Computed values

amorphous HfO2 surface bearing 6.7 OH groups per nm², H2O adsorbed on a full inhibitor layer of methanethiol (bound by MeSH + OH* → CH3S* + H2O; 3.3 per nm²), lateral cell area: 1.19 nm²; r2SCAN+rVV10 (remark: this method missed its lab check on layers' densities and losses; one patch of a glass that a learned potential made); adsorption energy for molecular (undissociated) adsorption, negative if favorable: -0.61 eV
pristine TiN(100), (ethylcyclopentadienyl)(pyrrolyl)ruthenium adsorbed on a full inhibitor layer of bis(dimethylamino)dimethylsilane (bound by SiMe2(NMe2)2 → SiC4H12N* + C2H6N*; 1.1 per nm²), lateral cell area: 1.78 nm²; r2SCAN+rVV10 (remark: not checked against measurements; its electronic state is in doubt); adsorption energy for molecular (undissociated) adsorption, negative if favorable: -0.71 eV